Simulation summary

At the r2SCAN level, orthorhombic Cd7P10 [Fdd2] shows a mean Bader basin volume (Cd) of 20.8 Å³ and a mean Bader basin volume (P) of 22.6 Å³.
According to r2SCAN, RhPtGa3 [Immm] has a mean Bader basin volume (Rh) of 18.1 Å³, a mean Bader basin volume (Pt) of 21.2 Å³ and a mean Bader basin volume (Ga) of 13.0 Å³.
At the r²SCAN+rVV10 level, Sr2GeSe3 [C2/c] shows a mean Bader basin volume (Sr) of 19.3 Å³, a mean Bader basin volume (Ge) of 21.0 Å³ and a mean Bader basin volume (Se) of 36.9 Å³.
According to r2SCAN, Pd(BF4)F [P4/n] has a mean Bader basin volume (Pd) of 15.0 Å³, a mean Bader basin volume (B) of 1.0 Å³ and a mean Bader basin volume (F) of 14.3 Å³.